{"formula": "fcc Cu Σ9 (221)[1-10] symmetrical tilt grain boundary with Si impurity", "case": "substituted for Cu where the boundary is most open, one solute atom per 0.77 nm² of grain boundary", "xc": "r2SCAN", "remark": "this method missed its lab check", "impurity segregation energy with respect to the substitutional position in bulk Cu (negative = attractive) [eV]": -0.03}